DFT results

| Formula | Space group | Case | Theory | Shortest distance from Re to the nearest Re [Å] | Shortest distance from Re to the nearest Al [Å] | Shortest distance from Al to the nearest Al [Å] |
|---|---|---|---|---|---|---|
| aluminium (Al) | Fm-3m | randomly distributed substitutional Re on Al sites, 2.9 per 100 lattice sites | GGA-PBEsol | 3.11 | 2.62 | 2.63 |